When a 2-atom cobalt cluster on the α-cristobalite SiO2(101) surface functionalized with 4.9 Si-CH3 groups/nm² is calculated with r2SCAN+rVV10 (remark: this method missed its lab check; reactions weren't searched for, so a lower one may exist), the ΔE (surface-bond-breaking vs lowest-energy intact configuration) is -0.31 eV.
We ran r2SCAN+rVV10 on a 2-atom Ti cluster on CH3-terminated Si(111), with one CH3 per top-layer Si atom (remark: this method missed its lab check; reactions weren't searched for, so a lower one may exist) and found that its ΔE (surface-bond-breaking vs lowest-energy intact configuration) is -1.89 eV.
When a 3-atom Ru cluster on TiN(111), with a full layer of O in the places of the next N, and H on one O in three is calculated with r2SCAN+rVV10 (remark: an idealized termination; this method missed its lab check; reactions weren't searched for, so a lower one may exist), the ΔE (surface-bond-breaking vs lowest-energy intact configuration) is -1.79 eV.